We ran HSE06 on the complex formed by Sn substituting for In and an In vacancy in InGaZnO4 (space group P2/m, No. 10) (Ga and Zn ordered in rows, charge -1, spin 1/2, on the In site with 6 O at a mean 2.19 Å and the In site with 6 O at a mean 2.19 Å, about C1 symmetry, nucleus: Zn with 5 O at 1.97 to 2.20 Å, 2.02 Å from the atom with the most spin) (remark: the isotropic part lacks core polarization) and found that its principal ⁶⁷Zn hyperfine value (smallest in size) is -13.6 MHz, its principal ⁶⁷Zn hyperfine value (middle in size) is -19.2 MHz and its principal ⁶⁷Zn hyperfine value (largest in size) is -19.6 MHz. We ran r2SCAN+rVV10//rev-vdW-DF2 on the surface reaction CH2CH(CH2)O* + O* ⟶ CH2CH(CH)O* + OH* on the Mo(321) slab (remark: the same calculation in rev-vdW-DF2 missed its lab check) and found that its activation barrier from the separately adsorbed reactants is 1.91 eV.